[harmonic transition-state theory on optB88-vdW//rev-vdW-DF2] reaction Ni(iPr-dad)2* → Ni(iPr-dad)* + iPr-dad* on Ni-terminated δ-Ni2Si(100) (axes b < a < c), iPr-dad: 1,4-diisopropyl-1,4-diazabutadiene (remark: the same calculation in rev-vdW-DF2 missed its lab check on barriers): log10 of the forward rate constant in s⁻¹ (200 °C) = 2.0, log10 of the forward rate constant in s⁻¹ (300 °C) = 3.9, log10 of the forward rate constant in s⁻¹ (400 °C) = 5.2, log10 of the backward rate constant in s⁻¹ (300 °C, per site at unit coverages) = -13.7, log10 of the reaction probability per collision from the gas (300 °C) = 0.0
[harmonic transition-state theory on RPBE//rev-vdW-DF2] cyclo[C(CH3)(NCH3)N(CH3)SiH]* → cyclo[C(CH3)(NCH3)N(CH3)Si]* + H* on Ir(111) (remark: a bond is so stretched that an adsorbate may be little more than its pieces): log10 of the forward rate constant in s⁻¹ (200 °C) = 9.1, log10 of the forward rate constant in s⁻¹ (300 °C) = 9.9, log10 of the forward rate constant in s⁻¹ (400 °C) = 10.4